Computed values

compound; space group; case; method; remark; result
clean β-Ga2O3(010) slab; -; "Cl atom (in BCl2; bonded to B, and to Ga of the surface) of reacted BCl3 (split into BCl2 (on Ga and O) and Cl (on Ga)), coverage 0.73 per nm²"; PBEsol ΔSCF on r²SCAN+rVV10 geometries; "not checked against measurements; the surface is metastable, as it has a lower form; other products may be lower"; Cl 2p3/2 BE shift (reference: Cl attached to B in BCl3 vapor) -1.12 eV
pre-reaction complex of the gas-phase ligand exchange MoF5 + AlH(CH3)2 → MoHF4 + Al(CH3)2F; -; doublet; ωB97X-D3(BJ); -; "Al–F separation for the bond created by the reaction 1.73 Å; aluminum-fluorine bond order from Mayer analysis for the bond that the reaction forms 0.73"
cubic metallic rhodium; Fm-3m; randomly distributed Sb_Rh substitutional defects, 2.9 per 100 lattice sites; r²SCAN on PBEsol geometries; -; density of states at the Fermi level 1.2 states/(eV atom)
Ta3N5 glass; -; reaction Ta-N + CH3OH → Ta-OCH3 + H-N of one molecule with one Ta-N bond, at one 2.2 Å bond picked as typical, with the attacked Ta bonded to 6 N, and the leaving N to 4 Ta at angles of 97°, 112° and 122° to the bond; rev-vdW-DF2 on r²SCAN+rVV10 geometries; "the same calculation in r2SCAN+rVV10 missed its lab check on reaction energies; a learned potential made the glass; other bonds change too; the search is unsure in glasses with a metal; the molecule splits at another bond first"; overall reaction energy from the free gas molecule and guest-free glass to the product (negative if downhill) 3.84 eV
Cl(ads) on the Ti (0001) facet; -; 1.9 Cl atoms/nm², most stable site; rev-vdW-DF2; magnetic, but relaxed without spin; "frozen-host frequency of the lowest-lying of the three vibrational modes of the chlorine atom 129 cm-1; Cl vibrational frequency (second highest of three modes, frozen lattice) 132 cm-1; Cl local vibrational mode (LVM) frequency, highest of three, host frozen 229 cm-1"
thermal ALD of MoSi2 with MoCl5 precursor followed by Si3H8 co-reactant on MoSi2(10-11) (hexagonal phase, Si termination); -; doses: 10 Pa for 2 s then 100 Pa for 10 s, with 5 s purges; a mean-field microkinetic model on r²SCAN+rVV10//rev-vdW-DF2 (worse than guessing on published processes); "this model missed its lab check; some by-products' volatility is assumed; saturation is unsure, as dense layers rebuild the surface; etching; that may be false, as this functional puts deposition too far uphill; the amount may depend on the film's assumed reach"; "net growth per cycle of molybdenum at a deposition temperature of 400 °C -5.0 atoms/nm²; net growth per cycle of silicon at a deposition temperature of 400 °C -10 atoms/nm²"
monoclinic HfO2; P21/c; Lu on Hf's site next to Nb on Hf's site, charge -1, spin 1/2, about C1 symmetry, nucleus: O with 1 Nb at 2.02 Å and 2 Hf at 2.07 to 2.12 Å, 2.02 Å from the atom with the most spin; r²SCAN on HSE06 geometries; -; atomic spin population (Voronoi partitioning) 0.031 electrons
*CH3C(O)CC(CH3)O → *CH3CCC(CH3)O + *O on the Co/Si-terminated CoSi2(110) facet; -; -; harmonic transition-state theory on optB88-vdW//rev-vdW-DF2; the same calculation in rev-vdW-DF2 missed its lab check on barriers; log10 of the reverse rate constant in s⁻¹ at 300 °C, per site at unit coverages -2.2
the gas-phase ion-pair formation e⁻ + FeCpH(CO) → FeH(CO)⁺ + Cp⁻ + e⁻; -; -; CCSD(T)//ωB97X-D3(BJ); "not checked against measurements; some of this molecule's thresholds have a large triples correction"; thermochemical threshold at 0 K 9.51 eV
4H-SiC(0001) with a monolayer of H (one on each outermost Si atom); -; "etch step (*C)Si(OH)3 + H2O(g) → *CH + Si(OH)4(g) (H2O breaking the last Si-C back bond; once the site has reacted with 2 H2O), 0.98 nm² cell"; r²SCAN+rVV10; "on the hexagonally stacked one of this polytype's two terraces; charges from the smooth valence density"; "AIM atomic charge of the reacting C at the TS geometry -2.44 e; AIM atomic charge of the reacting Si at the TS geometry 2.93 e; AIM atomic charge of the reacting O at the TS geometry -1.34 e; AIM atomic charge of the reacting H at the TS geometry 0.65 e"
gas-phase dissociation TeCl(NHtBu)⁺ → Te(NHtBu) + Cl⁺; -; -; ωB97M-V//ωB97X-D3(BJ); "not checked against measurements; the ion is at best metastable"; reaction energy for dissociation at 0 K 7.91 eV
pristine Ta(110) surface; -; "reaction OMe* + H* → MeOH (ligand's removal by adsorbed hydrogen; following MeOH → OMe* + H*), 1.23 nm² cell"; RPBE//r²SCAN+rVV10; not checked against measurements; "activation energy 2.34 eV; Ea,rev (from adsorbed products) 0.13 eV; overall activation energy, largest rise from any state to a later one, with desorption included 2.46 eV"
reaction CH3* → CH2* + H* on Si-terminated NiSi2(111) precovered with 3.5 CH3 per nm²; -; 1.15 nm² cell; r²SCAN+rVV10//rev-vdW-DF2; the same calculation in rev-vdW-DF2 missed its lab check on clean surfaces' barriers; "Ea from the adsorbed reactant 1.67 eV; Ea,rev (from separately adsorbed products) 0.80 eV; transition-state destabilisation relative to the clean surface, both energies referenced to the gas (positive = less stable) -0.08 eV"
R3m phase of InGaZnO4 with lead impurities occupying 6.25% of the gallium lattice sites (7.7×10²⁰ per cm³); -; crystal with Ga and Zn in separate layers, periodic array of neutral dopants, at the undoped r2SCAN lattice, no spin-orbit coupling; TASK on r²SCAN geometries; "not checked against measurements; one dopant per cell can't show mixed charge states"; number of itinerant carriers in the host bands per dopant 0.00
anatase titania; -; Y on the Ti site (Y_{Ti}); r²SCAN with HSE06 band edges; "less sure for a partly filled d or f shell; the host's gap is unsure; the carriers probably lie mostly on the host's atoms; this method missed its lab check"; "transition level ε(+2/+1) measured from the VBM 0.63 eV; transition level ε(+2/+1) measured down from the CBM 3.00 eV; transition level ε(+1/-1) measured from the VBM 0.88 eV; transition level ε(+1/-1) measured down from the CBM 2.75 eV"
perovskite BaZrO3 with 2 substitutional Gd_Ba and 1 V_Ba in 8 formula units; -; lowest arrangement found, stress-free, space group Pmm2, pseudocubic axes a ≤ b ≤ c; PBEsol on r²SCAN+rVV10 geometries; this method missed its lab check; "clamped-ion permittivity ε∞,a 4.79; electronic dielectric constant ε∞ along b 4.89; high-frequency relative permittivity parallel to the c axis 4.88"